First-principles data

* L12 PtNi3 (Pm-3m), +0.5% biaxial strain in the (001) plane: r2SCAN meta-GGA volume per atom 12 Å³ per atom
* KrCl2 (#136): r2SCAN+rVV10 mass density 2.044 g/cm^3, mean nearest-neighbor separation 2.389 Å, lattice constant a 5.896 Å, c-axis lattice parameter 7.231 Å